Computed values

Cu2O(100) model of the Cu native oxide, with 5.6 bridging OH sites per nm², reaction O-H* + Ru(cymene)(chd) → O-Ru(chd)(cymene·H)* (Ru(cymene)(chd) = (1,3-cyclohexadiene)(p-cymene)ruthenium), 1.43 nm² periodic slab model
functional: r2SCAN+rVV10
remark: this method missed its lab check on barriers; a lower path may exist; crowded by its periodic images
transition-state energy relative to the adsorbed state: 1.85 eV

β-Ga2O3 (C2/m, #12), Zn substitutional on Ga, Wyckoff position 4i, 4-fold coordinated by O, average bond length 1.85 Å
functional: r2SCAN
Bader charge on Zn for defect charge state q = -1: 1.32 e

gaseous Cr(CO)4⁺, sextet, cation of: tetracarbonylchromium
functional: ωB97X-D3(BJ)
remark: a ground state's spin is unsure
ZPE: 0.776 eV

the gas-phase dissociative ionization e⁻ + Mo(NMe2) → Mo⁺ + NMe2 + 2 e⁻
functional: CCSD(T)//ωB97X-D3(BJ)
remark: not checked against measurements
thermochemical reaction threshold ΔE(0 K): 9.32 eV